Computed values

* ordered MgSe0.25Te0.75 (space group I-42m, #121), +0.8% (001) biaxial strain: HSE theoretical minimum direct band gap 3.037 eV